| formula | symmetry | case | functional | remark | result |
|---|---|---|---|---|---|
| amorphous ternary oxide containing gallium and zinc in a mole ratio of 1 to 5 | - | Zn atom (bonded to 4 O; 3.47 Å from the defect) (the higher in coupling of 2 such) at an O vacancy (charge +2; the missing O was bonded to 4 Zn; nearest metals Zn at 2.1 Å, Zn at 2.3 Å, Zn at 2.3 Å, Zn at 2.4 Å and Zn at 2.9 Å) | r²SCAN | such values missed their lab check; a learned potential made the glass | electric quadrupole interaction constant C_Q(⁶⁷Zn) 20.3 MHz; EFG tensor asymmetry 0.65 |
| gaseous CoH2F | - | name: fluorodihydridocobalt | PBE0-D3(BJ)//ωB97X-D3(BJ) | not checked against measurements; a structure keeps a stray imaginary mode; not a one-electron transition, so may not be a spectrum's first strong band | anion vertical detachment energy 3.20 eV |
| SiC | P63mc | 4H polytype, in shear on (10-10) along [-12-10], other stresses relaxed | r²SCAN | - | normal strain ε_n across the shear plane at γ = 1.4% 0.0 %; normal strain ε_n across the shear plane at γ = 3.5% 0.1 %; normal strain ε_n across the shear plane at γ = 7% 0.4 %; normal strain ε_n across the shear plane at γ = 10.5% 0.8 %; normal strain ε_n across the shear plane at γ = 14% 1.4 %; normal strain ε_n across the shear plane at γ = 17.5% 2.1 % |
| one strontium atom on an unsupported, defect-free monolayer of 1T-SnS2 | - | - | r2SCAN+rVV10 | not checked against measurements; a trap on the path costs more to leave | through-sheet diffusion barrier from where the atom lands 2.39 eV |
| P impurity at the bcc Mo Σ5 (210)[001] symmetric tilt GB | - | 1.13 at/nm² of solute | RPBE | the same calculation in r2SCAN missed its lab check | minimum segregation energy over all sites, relative to the most stable bulk Mo site (negative if bound) -2.33 eV |
| amorphous InGaZnO4 of low density (4.75 g/cm³) | - | Ga atom (bonded to 4 O; 3.98 Å from the defect) at an O vacancy (charge +2; the missing O was bonded to 1 In, 1 Ga and 1 Zn; nearest metals In at 2.3 Å, Zn at 2.4 Å, Ga at 2.7 Å, Zn at 2.9 Å and Zn at 3.5 Å) | HSE06 on r2SCAN geometries | such values missed their lab check; a learned potential made the glass; includes a lasting rearrangement of the glass | gallium-71 quadrupolar coupling C_Q -18.3 MHz |
| clean TiO2 anatase (101) | - | ordered monolayer of the phosphonic acid C12H11O3P (R-PO(OH)2 → RPO3H* + H*, R = biphenyl-4-yl, H* on a surface anion), packing density 5.17 molecules/nm², 2 per supercell | r2SCAN+rVV10 on rev-vdW-DF2 geometries | not checked against measurements; not every molecule is bonded to the surface; protons moved, so the layer isn't quite the equation's product | reaction energy per molecule relative to the uncoated surface and gas-phase molecules (negative = favorable) -2.16 eV |
| atomic H adsorbed on Rh(111) precovered with 9.9 CO per nm² | - | 1.01 nm² cell | rev-vdW-DF2 | this method missed its lab check on clean surfaces | H2(g)-referenced formation energy -0.28 eV; E_ads − E_ads(clean surface), positive if weaker 0.24 eV |
| CH3C-covered Si-terminated Mo5Si3(110) | - | slab area 1.01 × 10⁻¹⁴ cm² per cell | rev-vdW-DF2 | at best metastable in rev-vdW-DF2 | WF at 9.0 per nm² 3.74 eV; layer-averaged Bader charge of the adsorbates at a surface density of 9.0 nm⁻² -1.43 e |
| hexagonal Ru | P6_3/mmc, no. 194 | kink along the alternating A/B close-packed steps between (0001) terraces, unreconstructed, from vicinal (-1 4 -3 25), kink spacing 9.4 Å, terrace width 8.3 Å, averaged over A and B steps | RPBE on rescaled PBEsol geometries | the same calculation in r2SCAN+rVV10 missed its lab check | kink energy 273 meV; inverse linear density of thermal kinks estimated at 25 °C with no kink–kink interaction 5500 nm; inverse linear density of thermal kinks estimated at 200 °C with no kink–kink interaction 110 nm; inverse linear density of thermal kinks estimated at 400 °C with no kink–kink interaction 15 nm |
| H-covered Si(001)-2×1 | - | reaction H* + H* → H2(g) (recombinative desorption) with one atom from each of two neighbouring top atoms that aren't dimerised (SiH-H and GeH-H), 2.36 nm² cell | ωB97M-V//r2SCAN+rVV10 | not checked against measurements | net reaction energy to the desorbed, separated products 0.17 eV; reaction energy to the adsorbed products, before desorption 0.11 eV; desorption energy of the gaseous product 0.05 eV |
| β-Si3N4 | P63/m | S on N's site, on the N site with 3 Si neighbours at a mean 1.73 Å, net spin 1 μB at charge 0 and 0 μB at charge -1 | HSE06 + one-dimensional multiphonon theory | one charge is never the lowest (negative U); such values missed their lab check badly, and real capture can be far faster | electron capture cross section by direct multiphonon emission at room temperature for the defect in charge state 0 2.4e-16 cm²; electron capture cross section by direct multiphonon emission at 150 K for the defect in charge state 0 2.1e-16 cm²; electron capture cross section by direct multiphonon emission at 450 K for the defect in charge state 0 3e-16 cm²; direct multiphonon electron capture coefficient at room temperature for the defect in charge state 0 3.3e-09 cm³/s; activation energy of the electron capture cross-section near 300 K, charge state 0 0.01 eV |
| monoclinic ZrO2 | - | tin dopant on a zirconium site, global-minimum configuration found for each charge state | HSE06 | not checked against measurements | ΔE_f (q = 0) at a hydrostatic volume change ΔV/V_0 = -1.5% -4 meV; ΔE_f (q = 0) at a hydrostatic volume change ΔV/V_0 = +1.5% 0 meV; strain-induced shift in formation energy under -2% in-plane biaxial strain on (001), charge state q = 0 -99 meV; strain-induced shift in formation energy under +2% in-plane biaxial strain on (001), charge state q = 0 66 meV; ΔE^f (q = 0, σ ∥ [100], ε = -1%) -4 meV; ΔE^f (q = 0, σ ∥ [100], ε = +1%) 5 meV |
| CCHCH2CC_ads on iridium (111) | - | - | r2SCAN+rVV10//rev-vdW-DF2 | the same calculation in rev-vdW-DF2 missed its lab check | formation energy with CH4(g) and H2(g) as reference states 5.47 eV |
| O vacancy capturing one H in amorphous In-Zn-O (In:Zn = 1:1) | - | mean across sites | r²SCAN | a learned potential made the glass; not checked against measurements; leaves out levels buried in the valence band, so may be too shallow; some of its traps are shallow in r2SCAN, and may ionise in a larger cell | filled KS defect level referenced to the conduction-band minimum, charge -1 0.12 eV |
| the gas-phase reaction HfCp2Cl2 + B(OH)(OSiH3)2 → Hf(OB(OSiH3)2)Cp2Cl + HCl | - | second reactant: a molecular model of boron's hydroxyl; surface modeled: silica | r2SCAN-D4//ωB97X-D3(BJ) | not checked against measurements | H(products) − H(reactants) at 298 K 19.3 kJ/mol |
| the reaction CH3C(CH3)NH* → CH3C(CH3)N* + H* on N-terminated ε-TaN(10-11) | - | - | rev-vdW-DF2 | - | breaking N-H bond distance at the TS 1.40 Å; rigid-slab imaginary frequency at the first-order saddle point, given as a positive number 1393 cm^-1; net Bader charge of the adsorbate at the transition state -1.08 e; ZPE correction to the forward barrier -0.14 eV |
| a-InGaZnO (In:Ga:Zn = 5:1:6) | - | In atom (bonded to 6 O; to 7 O without the defect; 3.96 Å from the defect) at an O vacancy holding one H (charge -1; as H on metal; the missing O was bonded to 1 In and 3 Zn; nearest metals Zn at 1.6 Å, Zn at 1.8 Å, In at 2.0 Å, Zn at 2.2 Å and Zn at 3.1 Å) | HSE06 on r2SCAN geometries | such values missed their lab check, which had only other elements; a learned potential made the glass; it may ionize in a larger cell; metals trap two of the electrons, and in HSE06 such forms are almost never as stable as charge +1 | C_Q(¹¹⁵In) 222 MHz |
| electron-induced heterolytic cleavage PH2(SiH3) → PH(SiH3)⁺ + H⁻ with isomerization of the cation in the gas phase | - | - | PBE0-D3(BJ)//ωB97X-D3(BJ) | not checked against measurements | minimum energy thermochemically required for the reaction at 0 K 10.49 eV |
| Se-substitutional Pt in freestanding ML 2H-MoSe2 | - | - | HSE06 | such sites, shapes and spins missed their lab check | spin magnetic moment per supercell, charge state -1 1 Bohr magnetons; nearest-neighbor Pt–Mo distance in charge state -1 2.59 Å; Bader charge of Pt for the defect in charge state -1 -0.54 e |
| Cu self-diffusion along the coherent interface of Cu(111) with two sheets of h-BN | - | commensurate 1:1 interface supercell, rotated 0°, BN strained 0.7%/0.7% | RPBE+D4 | the same calculation in r2SCAN missed its lab check; an idealized interface | Cu vacancy formation energy 1.18 eV; formation energy E_f of the Cu self-interstitial defect 1.49 eV |
| amorphous Al2O3 with 7.2 F per nm² | - | surface Al atom (bonded to F and 4 O, and to N of the adsorbate; 1.7 Å below the adsorbate-free surface's top heavy atom) beside intact adsorbed N2H4, coverage 0.90 per nm² | r2SCAN+rVV10 | one small patch, and a learned potential made the glass; the surface is metastable, as it has a lower form | bonded Al–F distance 1.84 Å; minimum bond distance r_min(Al–O) 1.84 Å; d_max(Al–O) 2.10 Å; bond length between surface Al and adsorbate N 2.02 Å |
| Br atom transfer from adsorbed AlBrI2 to the Al-terminated Al3Ti(110) surface, leaving AlI2* | - | - | harmonic transition-state theory on RPBE//rev-vdW-DF2 | - | 200 °C forward rate constant, log10(k/s⁻¹) 11.7; 300 °C forward rate constant, log10(k/s⁻¹) 11.8; 400 °C forward rate constant, log10(k/s⁻¹) 11.9; log10 of the reverse rate constant in s⁻¹ at 300 °C, per site at unit coverages 11.1; log₁₀ of the surface reaction probability per collision from the gas phase at 300 °C 0.0 |
| the reaction CH3C(CH2)CH2* → CH3C(CH)CH2* + H* on Al/Sc-terminated Al3Sc(111) | - | - | RPBE//rev-vdW-DF2 | not checked against measurements | reaction energy for separately adsorbed reactants and products -0.11 eV |